| Compound | Symmetry | Case | Theory | Remark | Result |
|---|---|---|---|---|---|
| Ga7NP6 | R3m | - | LDA | doubtful: it includes the strain energy of another functional's geometry | formation energy -0.35 eV/atom |
| FrAuS | Cmcm | - | r2SCAN | - | static dielectric constant 8.2 |
| monoclinic PbB$_2$Se$_2$S$_2$ | C2 | - | r2SCAN | - | electron effective mass 0.88 m_e |
| monoclinic KAgZn$_3$O$_4$ (potassium silver zinc oxide) | Cm | biaxial ε$_∥$ = +2.4%, (010) plane | MACE-MPA-0 (machine-learned potential) | - | volume 14.7 Å³/atom |
| cubic intermetallic LiHfCu$_4$ | F-43m | - | PET-OMAD-S (machine-learned potential) | - | shear modulus (Hill average) 57.21 GPa; Young's modulus (Hill average) 148.1 GPa; elastic constant C11 178.8 GPa; elastic constant C12 90.48 GPa; elastic constant C44 68.01 GPa; Poisson's ratio (Hill average) 0.294 |
| trigonal Y$_2$In$_3$Ga$_3$N$_8$ (yttrium indium gallium nitride) | P3m1 | - | PBEsol | - | elastic Debye temperature 359.9 K |
| monoclinic LaBiO$_4$ (lanthanum bismuth oxide) | C2/c | - | r2SCAN | - | electron effective mass 0.42 m_e |
| orthorhombic intermetallic VMnIrNi | Pmmm | - | r2SCAN+rVV10 | doubtful | density of states within about 0.2 eV of the Fermi level 0.787 states/eV per atom; mean Fermi velocity 3.247 10⁵ m/s; spin polarisation near the Fermi level -33.93 %; largest spin moment on one atom 3.355 μB |